Relaxed structures from a DFT study of interstitial Na at the threading edge (a-type) dislocation in ZnO (P63mc)

They can include metastable forms and reference structures, such as a clean host or a free molecule. Learned potentials proposed many of the starting structures, and made any amorphous part.

The defect in the dipole's cell (NaO340Zn340, charge +1), relaxed in r2SCAN:
681
Lattice="27.3351 0 0 1.646 28.0585 -0.0001 0 0 10.4225" pbc="T T T"
Zn 19.61 0.159 0.009
Zn 22.975 0.185 0.01
Zn 26.449 0.365 0.005
Zn 2.563 0.539 -0.001
Zn 22.884 11.246 -0.001
Zn 24.407 14.14 0.006
Zn 3.057 14.695 0
Zn 22.849 16.848 0.037
Zn 25.789 17.257 0.014
Zn 1.487 17.488 0.018
Zn 4.556 17.659 0.008
Zn 7.68 17.729 0.001
Zn 2.921 20.43 0.019
Zn 6.082 20.525 0.007
Zn 9.262 20.538 0.001
Zn 28.434 23.123 0.018
Zn 4.371 23.245 0.008
Zn 7.658 23.299 0
Zn 19.506 25.558 0.013
Zn 26.466 25.723 0.043
Zn 2.556 25.865 0.011
Zn 5.954 25.993 0.002
Zn 24.039 20.061 0.082
Zn 27.158 20.262 0.089
Zn 25.296 23.069 0.143
Zn 22.925 25.446 0.053
O 11.995 8.863 1.945
O 6.221 9.221 1.936
O 9.158 9.245 1.93
O 13.722 11.688 1.947
O 4.594 11.945 1.946
O 10.776 11.976 1.938
O 7.681 12.098 1.946
O 21.333 14.08 1.949
O 18.305 14.266 1.947
O 15.315 14.524 1.95
O 12.325 14.756 1.948
O 19.848 17.036 1.933
O 21.393 19.748 1.87
O 20.716 22.828 1.925
O 17.453 23.046 1.949
O 19.62 0.131 2.002
O 22.978 0.15 2.003
O 16.207 0.28 1.988
O 26.446 0.332 1.991
O 2.56 0.516 1.987
O 12.772 0.494 1.982
O 5.982 0.672 1.988
O 9.362 0.666 1.986
O 17.948 2.902 1.983
O 21.299 2.859 1.985
O 24.672 2.903 1.986
O 0.778 3.061 1.981
O 14.547 3.054 1.978
O 4.233 3.271 1.984
O 11.109 3.28 1.982
O 7.675 3.468 1.997
O 19.65 5.617 1.972
O 22.971 5.606 1.974
O 16.324 5.702 1.97
O 26.317 5.678 1.973
O 2.386 5.851 1.971
O 12.949 5.878 1.968
O 5.846 6.154 1.983
O 9.495 6.183 1.983
O 21.323 8.411 1.963
O 24.506 8.444 1.964
O 18.151 8.479 1.959
O 15.029 8.641 1.955
O 27.656 8.585 1.961
O 3.376 8.827 1.952
O 19.783 11.282 1.954
O 22.884 11.254 1.96
O 25.966 11.376 1.962
O 16.727 11.459 1.951
O 1.644 11.629 1.956
O 24.399 14.151 1.961
O 27.392 14.436 1.962
O 3.042 14.712 1.962
O 6.115 14.883 1.957
O 9.248 14.896 1.953
O 22.856 16.883 1.977
O 25.826 17.223 1.979
O 16.892 17.36 1.952
O 1.487 17.504 1.982
O 13.881 17.561 1.955
O 4.553 17.67 1.97
O 7.679 17.735 1.963
O 10.808 17.696 1.958
O 24.184 20.026 1.987
O 18.544 20.195 1.965
O 27.185 20.293 2.044
O 2.93 20.438 1.983
O 15.515 20.363 1.959
O 6.084 20.527 1.973
O 9.26 20.539 1.966
O 12.417 20.48 1.962
O 25.207 22.965 2.017
O 28.457 23.132 1.992
O 4.378 23.24 1.982
O 14.203 23.186 1.966
O 7.657 23.294 1.975
O 10.934 23.275 1.97
O 19.487 25.569 2.006
O 26.456 25.679 2.023
O 2.557 25.848 1.993
O 16.048 25.791 1.983
O 5.952 25.98 1.985
O 9.311 26.016 1.981
O 12.665 25.953 1.979
O 22.944 25.398 2.055
Zn 19.613 2.025 2.607
Zn 22.99 2.048 2.608
Zn 16.209 2.166 2.602
Zn 26.431 2.217 2.605
Zn 2.554 2.4 2.603
Zn 12.777 2.378 2.599
Zn 5.997 2.563 2.602
Zn 9.354 2.558 2.6
Zn 21.306 4.737 2.602
Zn 17.967 4.781 2.599
Zn 24.658 4.784 2.601
Zn 0.721 4.936 2.599
Zn 14.598 4.929 2.595
Zn 4.171 5.141 2.6
Zn 11.168 5.152 2.598
Zn 7.676 5.371 2.602
Zn 19.716 7.481 2.601
Zn 22.923 7.472 2.602
Zn 26.123 7.537 2.602
Zn 16.539 7.559 2.597
Zn 1.934 7.673 2.599
Zn 13.43 7.698 2.593
Zn 4.958 7.867 2.596
Zn 10.422 7.889 2.591
Zn 18.196 10.331 2.597
Zn 21.322 10.264 2.602
Zn 24.463 10.296 2.604
Zn 27.562 10.435 2.602
Zn 15.141 10.493 2.592
Zn 3.241 10.672 2.592
Zn 12.138 10.71 2.583
Zn 6.183 11.047 2.605
Zn 9.198 11.068 2.6
Zn 19.757 13.123 2.595
Zn 22.885 13.095 2.603
Zn 25.992 13.216 2.604
Zn 16.717 13.306 2.59
Zn 1.654 13.476 2.598
Zn 13.73 13.54 2.585
Zn 4.639 13.779 2.604
Zn 10.742 13.811 2.596
Zn 7.688 13.928 2.607
Zn 21.292 15.905 2.594
Zn 24.455 15.973 2.616
Zn 18.256 16.101 2.59
Zn 27.43 16.277 2.607
Zn 15.305 16.375 2.59
Zn 3.085 16.552 2.614
Zn 12.298 16.599 2.596
Zn 6.141 16.723 2.61
Zn 9.234 16.738 2.604
Zn 22.907 18.703 2.575
Zn 19.822 18.846 2.586
Zn 25.758 19.069 2.586
Zn 16.95 19.21 2.594
Zn 1.455 19.343 2.642
Zn 13.925 19.41 2.597
Zn 4.541 19.517 2.613
Zn 10.823 19.546 2.601
Zn 7.68 19.586 2.606
Zn 18.961 22.023 2.597
Zn 15.787 22.206 2.591
Zn 26.891 22.154 2.592
Zn 2.787 22.289 2.615
Zn 12.547 22.335 2.594
Zn 6.036 22.385 2.606
Zn 9.293 22.398 2.6
Zn 21.152 24.65 2.622
Zn 24.769 24.759 2.627
Zn 17.703 24.897 2.597
Zn 28.224 24.991 2.616
Zn 4.292 25.109 2.606
Zn 10.973 25.142 2.599
Zn 14.315 25.051 2.595
Zn 7.643 25.162 2.603
Zn 22.945 27.33 2.623
Zn 19.517 27.457 2.611
Zn 26.402 27.565 2.612
Zn 2.529 27.728 2.609
Zn 16.081 27.669 2.601
Zn 12.673 27.832 2.599
Zn 5.956 27.861 2.603
Zn 9.318 27.893 2.603
Zn 21.644 21.395 2.729
Zn 7.699 8.37 2.775
Na 24.275 21.647 3.469
O 10.439 7.884 4.545
O 12.132 10.708 4.548
O 9.178 11.018 4.545
O 21.282 15.894 4.547
O 22.881 18.66 4.536
O 19.928 18.908 4.538
O 22.238 21.545 4.517
O 19.616 2.034 4.596
O 22.993 2.062 4.596
O 16.213 2.175 4.589
O 26.427 2.234 4.591
O 2.547 2.41 4.591
O 12.779 2.387 4.588
O 5.988 2.559 4.594
O 9.357 2.552 4.593
O 21.307 4.748 4.582
O 17.971 4.791 4.579
O 24.656 4.8 4.581
O 14.602 4.939 4.577
O 0.717 4.953 4.58
O 4.17 5.154 4.586
O 11.164 5.165 4.585
O 7.67 5.325 4.602
O 19.719 7.487 4.567
O 22.922 7.48 4.569
O 26.12 7.545 4.567
O 16.544 7.56 4.561
O 1.93 7.678 4.559
O 13.438 7.696 4.554
O 4.949 7.866 4.551
O 7.706 8.049 4.607
O 18.192 10.328 4.559
O 21.322 10.267 4.564
O 24.466 10.299 4.567
O 27.568 10.432 4.565
O 15.138 10.487 4.556
O 3.25 10.672 4.557
O 6.206 10.994 4.551
O 19.748 13.119 4.555
O 22.891 13.097 4.564
O 26.005 13.213 4.568
O 16.714 13.306 4.555
O 1.67 13.47 4.566
O 13.719 13.532 4.553
O 4.656 13.76 4.561
O 10.727 13.791 4.553
O 7.689 13.905 4.558
O 24.471 15.974 4.575
O 18.275 16.119 4.552
O 27.448 16.27 4.578
O 15.306 16.369 4.559
O 3.093 16.547 4.577
O 12.292 16.589 4.561
O 6.144 16.714 4.57
O 9.23 16.727 4.564
O 25.769 19.071 4.581
O 16.995 19.205 4.563
O 1.422 19.35 4.611
O 13.943 19.404 4.568
O 4.528 19.515 4.583
O 10.827 19.54 4.57
O 7.676 19.582 4.575
O 19.132 21.996 4.589
O 26.716 22.111 4.613
O 15.841 22.198 4.583
O 2.73 22.285 4.602
O 12.562 22.333 4.579
O 6.015 22.386 4.588
O 9.29 22.398 4.581
O 21.183 24.639 4.63
O 24.755 24.741 4.641
O 17.726 24.878 4.595
O 14.326 25.05 4.586
O 28.194 24.96 4.616
O 4.274 25.108 4.596
O 10.975 25.145 4.585
O 7.636 25.165 4.588
O 22.953 27.333 4.621
O 19.527 27.456 4.607
O 26.396 27.578 4.605
O 2.515 27.728 4.599
O 16.09 27.671 4.593
O 12.678 27.836 4.589
O 5.945 27.865 4.593
O 9.316 27.898 4.591
Zn 9.445 6.225 5.147
Zn 19.613 0.159 5.221
Zn 22.971 0.192 5.227
Zn 16.204 0.3 5.213
Zn 26.453 0.372 5.222
Zn 2.562 0.537 5.212
Zn 12.772 0.511 5.206
Zn 5.983 0.679 5.208
Zn 9.365 0.672 5.206
Zn 17.943 2.923 5.205
Zn 21.296 2.885 5.212
Zn 24.673 2.933 5.207
Zn 0.782 3.091 5.204
Zn 14.543 3.074 5.199
Zn 4.238 3.293 5.199
Zn 11.105 3.301 5.196
Zn 7.677 3.448 5.2
Zn 19.646 5.628 5.199
Zn 22.97 5.62 5.2
Zn 16.315 5.709 5.188
Zn 26.323 5.691 5.192
Zn 2.406 5.862 5.176
Zn 12.929 5.885 5.17
Zn 5.891 6.188 5.153
Zn 21.321 8.41 5.203
Zn 24.505 8.441 5.203
Zn 18.148 8.474 5.198
Zn 15.033 8.631 5.193
Zn 27.655 8.575 5.201
Zn 3.371 8.821 5.197
Zn 12.009 8.857 5.189
Zn 6.243 9.176 5.207
Zn 9.153 9.203 5.202
Zn 22.883 11.245 5.21
Zn 19.773 11.273 5.204
Zn 25.974 11.361 5.21
Zn 16.72 11.452 5.196
Zn 1.654 11.614 5.204
Zn 13.719 11.677 5.191
Zn 4.613 11.921 5.199
Zn 10.766 11.954 5.193
Zn 7.686 12.08 5.206
Zn 21.321 14.057 5.211
Zn 24.41 14.126 5.221
Zn 18.296 14.268 5.195
Zn 27.413 14.411 5.216
Zn 15.302 14.51 5.193
Zn 3.064 14.694 5.209
Zn 12.314 14.74 5.198
Zn 6.127 14.871 5.211
Zn 9.247 14.885 5.206
Zn 22.838 16.825 5.189
Zn 19.857 17.066 5.196
Zn 25.865 17.179 5.23
Zn 16.884 17.347 5.199
Zn 1.51 17.487 5.232
Zn 13.875 17.548 5.204
Zn 4.569 17.661 5.224
Zn 7.686 17.73 5.215
Zn 10.807 17.688 5.209
Zn 21.473 19.854 5.23
Zn 18.575 20.177 5.198
Zn 15.534 20.35 5.21
Zn 2.936 20.43 5.243
Zn 6.088 20.525 5.222
Zn 9.266 20.538 5.214
Zn 12.426 20.475 5.21
Zn 17.53 23.019 5.228
Zn 28.411 23.104 5.242
Zn 4.364 23.245 5.225
Zn 14.229 23.183 5.211
Zn 7.655 23.299 5.215
Zn 10.943 23.278 5.21
Zn 22.932 25.442 5.243
Zn 19.49 25.578 5.224
Zn 26.468 25.746 5.236
Zn 16.057 25.796 5.21
Zn 2.553 25.86 5.226
Zn 5.951 25.992 5.214
Zn 9.313 26.025 5.209
Zn 12.67 25.96 5.207
Zn 27.168 20.272 5.259
Zn 20.897 22.785 5.281
Zn 24.212 19.55 5.552
Zn 25.422 23.196 5.563
O 6.219 9.222 7.147
O 9.158 9.245 7.141
O 10.776 11.977 7.15
O 22.853 16.885 7.134
O 19.618 0.131 7.213
O 22.981 0.149 7.217
O 16.218 0.264 7.203
O 26.435 0.314 7.206
O 2.552 0.503 7.199
O 12.78 0.482 7.196
O 5.98 0.666 7.2
O 9.364 0.66 7.198
O 17.947 2.901 7.194
O 21.3 2.857 7.198
O 24.674 2.902 7.196
O 14.55 3.047 7.191
O 0.774 3.054 7.194
O 4.23 3.266 7.196
O 11.112 3.275 7.194
O 7.675 3.465 7.209
O 19.65 5.616 7.184
O 22.971 5.606 7.186
O 16.324 5.702 7.181
O 26.318 5.678 7.185
O 2.384 5.85 7.183
O 12.95 5.876 7.18
O 5.844 6.153 7.195
O 9.496 6.18 7.194
O 21.324 8.412 7.175
O 24.507 8.447 7.176
O 18.151 8.48 7.171
O 15.03 8.642 7.167
O 27.655 8.589 7.173
O 3.373 8.83 7.165
O 11.995 8.863 7.157
O 19.783 11.285 7.166
O 22.885 11.258 7.171
O 25.964 11.384 7.173
O 16.729 11.463 7.163
O 1.639 11.64 7.172
O 13.722 11.689 7.159
O 4.592 11.947 7.157
O 7.68 12.099 7.158
O 21.335 14.083 7.162
O 24.397 14.165 7.175
O 18.31 14.277 7.158
O 15.316 14.527 7.161
O 27.376 14.465 7.182
O 3.035 14.717 7.172
O 12.326 14.758 7.16
O 6.111 14.885 7.17
O 9.246 14.898 7.165
O 19.868 17.061 7.15
O 25.783 17.305 7.196
O 16.898 17.365 7.166
O 1.467 17.506 7.194
O 13.885 17.563 7.167
O 4.541 17.672 7.185
O 7.675 17.737 7.176
O 10.808 17.698 7.171
O 21.438 19.847 7.161
O 18.561 20.193 7.156
O 27.121 20.273 7.213
O 2.902 20.435 7.202
O 15.533 20.359 7.171
O 6.071 20.524 7.186
O 9.259 20.538 7.179
O 12.424 20.479 7.174
O 17.58 22.993 7.203
O 28.343 23.073 7.211
O 4.343 23.227 7.197
O 14.245 23.171 7.186
O 7.648 23.288 7.189
O 10.944 23.268 7.185
O 22.947 25.421 7.242
O 19.524 25.529 7.216
O 26.417 25.633 7.217
O 2.533 25.82 7.207
O 16.073 25.766 7.196
O 12.674 25.943 7.192
O 5.943 25.97 7.197
O 9.311 26.01 7.193
O 24.084 20.11 7.319
O 21.011 22.713 7.263
O 25.035 22.897 7.351
Zn 19.611 2.024 7.818
Zn 22.994 2.045 7.821
Zn 16.212 2.154 7.813
Zn 26.428 2.204 7.817
Zn 2.55 2.39 7.814
Zn 12.78 2.369 7.81
Zn 5.996 2.559 7.813
Zn 9.355 2.554 7.811
Zn 21.306 4.736 7.813
Zn 17.966 4.779 7.81
Zn 24.659 4.783 7.813
Zn 0.72 4.931 7.811
Zn 14.599 4.924 7.806
Zn 4.17 5.138 7.811
Zn 11.17 5.149 7.809
Zn 7.676 5.369 7.813
Zn 19.716 7.482 7.812
Zn 22.924 7.473 7.814
Zn 26.124 7.538 7.814
Zn 16.539 7.559 7.808
Zn 1.932 7.673 7.811
Zn 13.43 7.697 7.804
Zn 4.956 7.868 7.808
Zn 10.422 7.888 7.802
Zn 18.196 10.332 7.809
Zn 21.324 10.266 7.813
Zn 24.464 10.299 7.816
Zn 27.559 10.439 7.814
Zn 15.142 10.496 7.802
Zn 3.236 10.678 7.804
Zn 12.138 10.711 7.794
Zn 6.18 11.049 7.815
Zn 9.197 11.069 7.811
Zn 19.757 13.125 7.807
Zn 22.888 13.098 7.816
Zn 25.987 13.224 7.819
Zn 16.722 13.313 7.8
Zn 1.641 13.491 7.811
Zn 13.732 13.542 7.796
Zn 4.632 13.783 7.815
Zn 10.742 13.813 7.807
Zn 7.685 13.93 7.818
Zn 21.3 15.907 7.807
Zn 24.445 15.992 7.823
Zn 18.274 16.117 7.798
Zn 27.387 16.313 7.828
Zn 15.311 16.379 7.801
Zn 3.068 16.557 7.825
Zn 12.3 16.602 7.808
Zn 6.133 16.727 7.822
Zn 9.232 16.741 7.816
Zn 19.867 18.892 7.78
Zn 16.978 19.218 7.808
Zn 1.408 19.352 7.841
Zn 13.938 19.414 7.807
Zn 4.521 19.522 7.828
Zn 10.826 19.549 7.812
Zn 7.673 19.589 7.818
Zn 22.485 21.428 7.836
Zn 19.19 21.963 7.79
Zn 15.859 22.199 7.793
Zn 2.724 22.292 7.816
Zn 12.569 22.335 7.803
Zn 6.016 22.385 7.815
Zn 9.294 22.399 7.81
Zn 21.202 24.614 7.833
Zn 17.733 24.865 7.812
Zn 14.328 25.041 7.807
Zn 28.193 24.95 7.822
Zn 4.28 25.099 7.818
Zn 10.977 25.138 7.81
Zn 7.64 25.158 7.814
Zn 22.943 27.336 7.835
Zn 19.528 27.428 7.821
Zn 26.394 27.527 7.824
Zn 16.089 27.65 7.812
Zn 2.521 27.706 7.818
Zn 12.677 27.825 7.81
Zn 5.952 27.853 7.814
Zn 9.318 27.889 7.814
Zn 22.81 18.642 7.867
Zn 25.713 19.138 7.937
Zn 26.731 22.082 7.876
Zn 24.711 24.741 7.891
Zn 7.697 8.372 7.987
O 19.88 18.885 9.738
O 19.614 2.033 9.807
O 22.995 2.058 9.809
O 16.215 2.17 9.8
O 26.426 2.231 9.801
O 2.547 2.412 9.801
O 12.78 2.385 9.798
O 5.989 2.559 9.805
O 9.357 2.552 9.804
O 21.308 4.747 9.793
O 17.971 4.79 9.79
O 24.657 4.799 9.793
O 14.603 4.938 9.788
O 0.717 4.952 9.791
O 4.17 5.156 9.796
O 11.165 5.164 9.795
O 7.67 5.325 9.813
O 19.719 7.486 9.778
O 22.923 7.48 9.78
O 26.12 7.546 9.778
O 16.545 7.56 9.772
O 1.929 7.679 9.771
O 13.438 7.695 9.765
O 4.947 7.868 9.762
O 10.438 7.884 9.756
O 7.703 8.05 9.819
O 18.194 10.329 9.771
O 21.324 10.267 9.775
O 24.467 10.3 9.778
O 27.565 10.436 9.776
O 15.137 10.486 9.767
O 3.244 10.678 9.768
O 12.131 10.708 9.76
O 6.203 10.996 9.761
O 9.177 11.018 9.757
O 19.752 13.121 9.767
O 22.892 13.097 9.776
O 26 13.22 9.779
O 16.712 13.303 9.765
O 1.653 13.486 9.778
O 13.718 13.532 9.765
O 4.649 13.762 9.772
O 10.725 13.791 9.764
O 7.686 13.906 9.769
O 21.305 15.902 9.76
O 24.454 15.982 9.777
O 18.272 16.11 9.76
O 27.391 16.312 9.793
O 15.304 16.367 9.77
O 3.074 16.548 9.789
O 12.29 16.589 9.772
O 6.136 16.714 9.781
O 9.227 16.727 9.775
O 22.872 18.645 9.781
O 16.985 19.206 9.779
O 1.402 19.35 9.812
O 13.939 19.404 9.778
O 4.52 19.514 9.796
O 10.824 19.541 9.781
O 7.672 19.582 9.786
O 22.484 21.462 9.83
O 19.177 21.964 9.791
O 15.851 22.196 9.785
O 2.747 22.287 9.801
O 12.567 22.333 9.786
O 6.02 22.385 9.795
O 9.293 22.398 9.789
O 21.204 24.62 9.843
O 17.737 24.876 9.806
O 28.198 24.974 9.819
O 4.277 25.111 9.806
O 10.977 25.145 9.795
O 14.331 25.05 9.796
O 7.637 25.166 9.798
O 22.949 27.332 9.837
O 19.532 27.442 9.816
O 26.397 27.562 9.815
O 2.518 27.733 9.807
O 16.092 27.667 9.801
O 12.679 27.835 9.799
O 5.947 27.866 9.803
O 9.317 27.898 9.801
O 25.684 19.153 9.874
O 26.801 22.1 9.859
O 24.744 24.772 9.882
Zn 21.42 19.838 10.343
Zn 16.209 0.292 10.419
Zn 12.775 0.508 10.415
Zn 5.984 0.68 10.418
Zn 9.366 0.672 10.416
Zn 17.942 2.923 10.417
Zn 21.297 2.883 10.421
Zn 24.674 2.932 10.419
Zn 0.782 3.09 10.414
Zn 14.545 3.071 10.409
Zn 4.239 3.294 10.41
Zn 11.106 3.299 10.406
Zn 7.677 3.449 10.411
Zn 19.647 5.627 10.409
Zn 22.971 5.619 10.411
Zn 16.315 5.709 10.399
Zn 26.324 5.691 10.403
Zn 2.405 5.864 10.387
Zn 12.929 5.883 10.381
Zn 5.891 6.19 10.363
Zn 9.446 6.224 10.358
Zn 21.322 8.411 10.414
Zn 24.505 8.443 10.414
Zn 18.149 8.474 10.409
Zn 15.033 8.63 10.403
Zn 27.655 8.579 10.411
Zn 3.368 8.826 10.406
Zn 12.009 8.856 10.4
Zn 6.241 9.177 10.419
Zn 9.152 9.202 10.413
Zn 19.775 11.274 10.415
Zn 16.72 11.45 10.406
Zn 25.972 11.368 10.421
Zn 1.647 11.627 10.411
Zn 13.718 11.676 10.402
Zn 4.611 11.922 10.411
Zn 10.765 11.954 10.404
Zn 7.684 12.08 10.417
Zn 21.325 14.064 10.419
Zn 18.294 14.262 10.407
Zn 27.394 14.444 10.416
Zn 15.301 14.509 10.403
Zn 12.312 14.74 10.408
Zn 6.122 14.871 10.42
Zn 9.245 14.885 10.416
Zn 19.858 17.048 10.4
Zn 16.886 17.345 10.405
Zn 13.874 17.549 10.413
Zn 10.804 17.689 10.418
Zn 18.561 20.175 10.421
Zn 15.526 20.355 10.417
Zn 12.423 20.477 10.42
Zn 20.979 22.72 10.365
Zn 17.562 23.003 10.39
Zn 14.239 23.181 10.412
Zn 10.946 23.277 10.417
Zn 16.065 25.79 10.42
Zn 9.315 26.025 10.42
Zn 12.673 25.959 10.417
